Calculated properties

## Al$_2$O$_3$, struck O lattice atom, α-Al2O3 structure type, 4 coordinating Al atoms, supercell of 190 atoms at 0 K, momentum imparted along [-0.23 1 -0.77 0.51], 55° from the vector to a coordinating atom, O atom 2.6 Å ahead lying 0.7 Å off the recoil line
r2SCAN molecular dynamics results
remark: not checked against measurements
energy stored in the relaxed damage (after a recoil of 39.1 eV): 11.48 eV
energy stored in the relaxed damage (after a recoil of 42.8 eV): 11.48 eV

## the reaction BHF* → BF* + H* on Mo(111)
rev-vdW-DF2 results
B-H distance in the transition state (breaking bond): 1.71 Å
magnitude of the transition state's imaginary frequency (rigid slab): 396 cm-1
net Bader charge on the adsorbate in the transition state: -0.85 e
zero-point correction to the forward barrier: -0.08 eV

## non-crystalline InGaZnO$_4$ carrying 6.9 OH per nm² of surface, Cl atom (bonded to Si, and to Zn of the surface; accepting an H bond from O) of intact adsorbed SiCl4, coverage 0.86 × 10¹⁴ cm⁻²
HSE06 ΔSCF on r2SCAN+rVV10 geometries results
remark: not checked against measurements; one small patch, and a learned potential made the glass; the surface is metastable, as it has a lower form; at best metastable, as a reacted form is lower
core-level Cl 2p3/2 binding-energy shift (relative to Cl bonded to Si in gaseous SiCl4): -3.15 eV

## AlMo$_3$ [Pm-3n, no. 223], Al interstitial (Al$_{\mathrm{i}}$), non-split, open-site interstitial, lowest E$_f$ of those found
r2SCAN results
relaxation volume (128-site supercell): 22.1 Å³

## zinc-blende GaP, O interstitial defect (O$_{\mathrm{i}}$), defect charge -2, conc. 1E20 cm-3, temp. 300 K, relaxation-time approx., w/o free-carrier scattering
PBEsol (partly with r2SCAN force constants) + T-matrix and Boltzmann transport results
remark: the same calculation in r2SCAN missed its lab check on dopants that give free carriers; the defect's scattering is probably a little low
phonon frequency (below which 50% of the heat is carried): 1.3 THz
phonon mean free path (below which 50% of the heat is carried): 660 nm

## gas-phase dissociative attachment (e + Fe(C$_4$H$_6$)(CO) → CO + Fe(C$_4$H$_6$)⁻), ligand: butadiene
B2GP-PLYP-D3(BJ)//ωB97X-D3(BJ) results
remark: not checked against measurements; a ground state's spin is unsure
thermochemical threshold energy at 0 K: 1.53 eV

## Si(110) slab with H atoms on the remaining surface sites, band of the torsion of SiH bonded to Ge (mixed with the bend of H bonded to two Si; one mode per cell) at the reacting site after the step SiH2Cl* → SiH* + HCl(g) (at two bonded surface atoms (Ge-SiH2Cl and Ge-H)), 1.3 nm² surface cell
rev-vdW-DF2 results
remark: the product may have lower forms
harmonic wavenumber: 520 cm-1

## bare Cu$_2$O(111) surface, reaction Cu* + Hacnac(g) → Cu(acnac)* + H* (on O) (acnac = 4-iminopent-2-en-2-olate) at a top Cu atom (originally bonded to 1 O), 1.24 nm² supercell
rev-vdW-DF2//r2SCAN+rVV10 results
remark: not checked against measurements; its electronic state is in doubt
reaction energy of the ligand's uptake: -1.12 eV

## shorted KNbO$_3$-based FeCAP (P4mm phase, (001) orientation) with Al(001) electrodes, 16 cation planes thick, ending in NbO2 below and KO above, fcc Al strained to fit the film, abrupt single-domain model, polarized toward the top interface
r2SCAN+rVV10 results
remark: not checked against measurements; an electrode reconstructed; carriers spilled into the film in r2SCAN+rVV10, so barriers and fields reflect a pinned band edge, not the interface
out-of-plane zero-field polarization of the structure in the film's middle: 29.9 μC/cm²

## gaseous BCl2(NSi2H6)⁻, doublet, anion of: dichloro(disilylamino)borane
ωB97X-D3(BJ) results
remark: the ion is at best metastable
zero-point energy: 1.703 eV

## Ni adatom on free-standing DV-graphene with 4 rim C atoms exchanged for N
rev-vdW-DF2 on r2SCAN+rVV10 geometries results
remark: the same calculation in r2SCAN+rVV10 missed its lab check
binding energy (at its deepest site, against the free atom, positive if bound): 7.80 eV
energy relative to an adatom on the pristine sheet (at its deepest site): -6.29 eV

## gas-phase dissociation SeHPh⁺ → SePh⁺ + H
ωB97M-V//ωB97X-D3(BJ) results
remark: not checked against measurements
dissociation energy at 0 K: 3.15 eV

## gaseous TiH2
PBE0-D3(BJ) results
dipole moment: 3.08 D
HOMO energy: -5.61 eV
theoretical HOMO-LUMO gap: 3.78 eV
zero-point energy: 22.5 kJ/mol
standard entropy at 298 K: 227 J/(mol K)
harmonic wavenumber of the strongest infrared band: 1592 cm-1

## NiSi(111) slab with one S atom substituted at the Si site 2.5 Å below its Ni/Si-terminated surface, cell edges b₀ < a₀ < c₀
RPBE on rescaled rev-vdW-DF2 geometries results
remark: the same calculation in rev-vdW-DF2 missed its lab check on pure metals
substitution energy (S taken from gaseous H2S minus H2, Si returned to solid Si): 1.45 eV
segregation energy (from the like site 4.9 Å deep, negative if this site is favored): 0.02 eV

## one Al atom on free-standing pristine monolayer 1T-PtS2, where it lands, in a periodic sheet of 48 atoms
r2SCAN+rVV10 results
highest filled level relative to the vacuum (on the atom's side): -4.92 eV
lowest empty level relative to the vacuum (on the atom's side): -4.46 eV

## a-InGaZnO (In:Ga:Zn = 2:2:1), O atom (bonded to 1 In, 2 Ga and 1 Zn; to 2 In and 2 Ga without the defect; 3.26 Å from the defect) at interstitial H (charge -1; as a hydroxyl; nearest metals Zn at 2.5 Å, In at 2.6 Å, In at 2.6 Å, Zn at 2.9 Å and Ga at 3.0 Å)
r2SCAN results
remark: not checked against measurements; a learned potential made the glass; metals trap two of the electrons, and in HSE06 such forms are almost never as stable as charge +1; includes a lasting rearrangement of the glass; without the cell's charged background, about 0.2 eV higher per unit of positive charge; with the core hole its sign may differ
initial-state O 1s binding-energy shift (relative to its element's mean in the defect-free film): 0.69 eV
initial-state O 1s binding-energy shift (relative to the same atom without the defect): 0.29 eV

## adlayer of CoCp on Al/Co-terminated CoAl(110), supercell area of 0.91 nm²
optB88-vdW//rev-vdW-DF2 results
remark: not checked against measurements
mean formation energy per adsorbate (1.1 per nm², against Co(s), CH4(g) and H2(g)): 4.85 eV
mean formation energy per adsorbate (3.3 per nm², against Co(s), CH4(g) and H2(g)): 5.10 eV
mean formation energy per adsorbate (4.4 per nm², against Co(s), CH4(g) and H2(g)): 5.39 eV

## cleavage of hydrogen from surface-bound CH$_2$NH, with CHNH and H both staying adsorbed, on C54-TiSi$_2$(111) terminated by silicon
harmonic transition-state theory on rev-vdW-DF2 results
remark: this method missed its lab check on barriers
log10 of the forward rate constant in s⁻¹ (200 °C): 5.9
log10 of the forward rate constant in s⁻¹ (300 °C): 7.1
log10 of the forward rate constant in s⁻¹ (400 °C): 8.0
log10 of the backward rate constant in s⁻¹ (300 °C, per site at unit coverages): 7.3
log10 of the reaction probability per collision from the gas (300 °C): 0.0

## one Ag atom on free-standing pristine monolayer GaSe
r2SCAN+rVV10 results
remark: this method missed its lab check
binding energy (at its deepest site, against the free atom, positive if bound): 0.64 eV
energy relative to the free atom (at the transition state for passing through): 0.56 eV
energy relative to bulk Ag (at its deepest site): 2.53 eV
energy relative to bulk Ag (at the transition state for passing through): 3.72 eV

## β-Si3N4(0001) with 6.0 NH2 and 6.0 NH per nm², C atom (in C4H11NSi; bonded to 3 H and C; one of 2 alike) of the adsorbed product of the step N-SiH2(NEt2)* + H → N-SiH2(NEtCHMe)* + H2 (earlier: SiH2(NEt2)2 binds at N-H and loses NEt2 as HNEt2), coverage 0.67 per nm²
r2SCAN on r2SCAN+rVV10 geometries results
remark: the product may have lower forms
Bader charge of C (ground state): 0.00 e
Bader charge of C (with the core hole, counting its charge): -1.09 e
adsorbate's gain of Bader electrons with the core hole (which overstates the charge transfer): 0.08
range of the initial-state C 1s shifts over the like atoms (highest less lowest): 0.13 eV

## (2×2)-O/Ru(0001) (0.25 ML, hcp hollow), surface Ru atom (bonded to O and 9 Ru, and to Sn of the adsorbate; 1.1 Å below the adsorbate-free surface's top heavy atom) beside intact adsorbed Sn(NMe2)4, coverage 0.99 × 10¹⁴ cm⁻²
r2SCAN on r2SCAN+rVV10 geometries results
remark: at best metastable, as a reacted form is lower; a bond of the surface opens
Bader charge of Ru (ground state): 0.13 e
Bader charge of Ru (with the core hole, counting its charge): -0.16 e

## gas-phase reaction SiCl3(CH2CH2CH3) + cyclo[OSiH2OSiH2OSiH2OSiH2] → SiCl2(CH2CH2CH3)(OSiH2OSiH2OSiH2OSiH2Cl), second reactant: a molecular model of a siloxane ring of four Si; surface modeled: silica
ωB97X-D3(BJ) results
reaction entropy at 298 K and 1 bar: -178.9 J/(mol K)
zero-point contribution to the reaction enthalpy: 4.0 kJ/mol

## isolated slab with 8 metal-atom layers built from bulk non-polar Pbcn Hf$_{0.5}$Zr$_{0.5}$O$_2$ in the (100) orientation, indices based on a 4.9 × 5.7 × 5.2 Å unit cell, layered Hf/Zr ordering, bare surfaces
one-shot HSE06 on r2SCAN+rVV10 orbitals and geometries results
remark: not checked against measurements; the k-mesh can miss a band edge
electron affinity (from the bulk band edge, mean of both faces): 2.27 eV

## dissociation of adsorbed SiCl$_3$F into SiCl$_3$* and F* on Si-terminated TaSi$_2$(10-12)
r2SCAN+rVV10//rev-vdW-DF2 results
remark: not checked against measurements
reaction energy (each species adsorbed separately): -0.35 eV

## bilayer of α-In2Se3-type In2S3 (fourfold side down) in AbBcA AbBcA stacking, site letters run upward through the stack, cations lowercase and anions uppercase
HSE06-D3(BJ) on r2SCAN+rVV10 geometries results
remark: not checked against measurements; a layer's own planes slip at some shifts, so it may keep its form only by symmetry
electrostatic potential step (vacuum above minus below): -3390.3 mV

## gaseous Ru(CO)3(CNMe), name: tricarbonyl(methyl isocyanide)ruthenium
B2GP-PLYP-D3(BJ)//ωB97X-D3(BJ) results
remark: not checked against measurements; an electronic state is unsure
vertical ionization energy: 7.92 eV

## vacancy-compensated Sb-doped HfO$_2$ (monoclinic, P21/c) with 18.8% Sb on cation sites and 4.69% vacancies on O sites, σ = 0, single SQS configuration, Hf$_{26}$Sb$_6$O$_{61}$
r2SCAN+rVV10 results
density: 9.278 g/cm³
effective polar phonon frequency: 309 cm-1

## perovskite cell of 4 SrTiO$_3$ units with 1 of its titanium atoms replaced by zirconium, pseudomorphic (001) film on LaNiO$_3$, P4 symmetry
HSE06 on r2SCAN+rVV10 geometries results
remark: not checked against measurements; for one orientation of the dopants
theoretical band gap: 3.84 eV

## clean Si(001)-2×1, reaction SbH3(g) → SbH2* + H* (dissociative adsorption; SbH2 goes to the Ge atom and H to the Si atom) at neighbouring atoms of two dimers in one row (bare Si and bare Ge), 2.36 nm² cell
r2SCAN+rVV10 results
remark: not checked against measurements; the adsorbed state is at another site
adsorption energy before reaction (negative if bound): -1.02 eV

## wurtzite GaN [P63mc], vacancy of Ga, charge -1, spin 1, about Cs symmetry, nucleus: Ga with 4 N at 1.87 to 2.01 Å, 4.68 Å from the atom with the most spin
PBEsol on HSE06 geometries results
quadrupole coupling eQVzz/h of ⁶⁹Ga: -24.7 MHz
net spin on the atom (in its Voronoi cell): 0.004 electrons

## PtSi [Pnma, no. 62], substrate-free layer, 0.9 nm thick, parallel to the (010) plane, thickness 5 ML, temperature 300 K, current direction [001]
RPBE on rescaled r2SCAN geometries results
remark: not checked against measurements
ballistic conductance per width: 2.73 G₀/nm
ballistic conductance per cross-sectional area: 0.231 ×10¹⁵ S/m²
ratio to the bulk's ballistic conductance per area: 0.602
ratio to the bulk's conductivity (at the same constant relaxation time): 0.282

## Co [P63/mmc], O migration by the interstitial mechanism, ferromagnetic, in the fastest direction, nearly isotropic, under 1 bar of O2, as if the solution stayed dilute and no compound formed
RPBE + harmonic transition-state theory results
remark: this method missed its lab check on diffusivities
log10 of the permeability in atoms/(m s) (100 °C): 2.4
log10 of the permeability in atoms/(m s) (400 °C): 9.4
log10 of the permeability in atoms/(m s) (800 °C): 12.6